DFT results

When an O atom (of a hydroxyl; neighbours In at 2.15 Å (which has 6 O), In at 2.19 Å (6 O), In at 2.48 Å (6 O); H at 0.964 Å; 0.96 Å from the defect) at interstitial H (charge +1; as a hydroxyl; nearest metals In at 2.6 Å, Zn at 2.7 Å, In at 2.8 Å, Ga at 3.0 Å and In at 3.1 Å) in amorphous InGaZnO<sub>4</sub> with a low mass density of 5.53 g cm⁻³ is calculated with r2SCAN (remark: such values missed their lab check; a learned potential made the glass), the C_Q(¹⁷O) is -7.44 MHz and the quadrupolar asymmetry parameter η<sub>Q</sub> is 0.35.
We ran HSE06 on r2SCAN geometries on an O atom (bonded to 1 In and 3 Zn at 1.94 to 2.19 Å) in amorphous ternary oxide containing indium and zinc in a mole ratio of 1 to 5 (quenched sample no. 2, free of defects) (remark: such values missed their lab check; a learned potential made the glass) and found that its C_Q(¹⁷O) is -3.39 MHz.
We ran HSE06 on r2SCAN geometries on an O atom (bonded to 1 In, 1 Ga and 1 Zn at 1.84 to 2.10 Å) in In-Ga-Zn oxide (amorphous, 2:1:1 metal atomic ratio) (quenched sample no. 2, free of defects) (remark: such values missed their lab check; a learned potential made the glass) and found that its C_Q(¹⁷O) is 4.85 MHz.
We ran LAK on r2SCAN geometries on an O atom (bonded to 3 In and 1 Zn; 2.93 Å from the defect) at an O vacancy holding one H (charge +1; as H on metal; the missing O was bonded to 3 In; nearest metals In at 2.1 Å, In at 2.3 Å, In at 2.5 Å, In at 3.1 Å and In at 3.2 Å) in amorphous ternary oxide containing indium and zinc in a mole ratio of 5 to 1 (remark: such values missed their lab check; a learned potential made the glass) and found that its C_Q(¹⁷O) is 3.73 MHz.